We ran r²SCAN on La4MgSi4 (Pnma, #62) and found that its mass density is 4.87 g cm⁻³, its formation energy ΔEcp relative to the most competing phases is 17 meV per atom, its cohesive energy per atom is 4.76 eV atom⁻¹ and its DOS at EF is 0.50 per eV per atom.
We ran r²SCAN on LaNbO4 (I41/a) and found that its mass density is 5.78 g cm⁻³, its formation energy ΔEcp relative to the most competing phases is -83 meV per atom and its cohesive energy per atom is 7.04 eV atom⁻¹. As measured, LaNbO4 (monoclinic, C2/c) has a density of 5.906 g/cm³ (powder, X-ray density, XRD unit cell).
We ran r²SCAN on NiPd3Si4 (C2/m, #12) and found that its mass density is 7.06 g cm⁻³, its formation energy ΔEcp relative to the most competing phases is 158 meV per atom, its cohesive energy per atom is 4.81 eV atom⁻¹ and its DOS at EF is 0.26 per eV per atom.
When YAgTe2 (P-3m1, #164) is calculated with r²SCAN+rVV10, the mass density is 6.10 g cm⁻³, the formation energy ΔEcp relative to the most competing phases is 69 meV per atom and the cohesive energy per atom is 4.14 eV atom⁻¹. In experiments on YAgTe2 (trigonal, CuScS2 type, P3m1), the density is 6.6 g/cm³ (X-ray).